Calculated properties

crystal & space group & case & functional & result \\
\hline
platinum ditelluride (PtTe$_2$) & P$\bar{3}$m1, No. 164 & platinum-site calcium, 1 out of 18 & DFT-HSE06 & electronic DOS in a window of about ±0.4 eV centered on the Fermi energy 0.223 states/eV per atom \\
TaCo & P21/m & - & DFT-HSE06 & calculated VBM–CBM gap 0.00 eV \\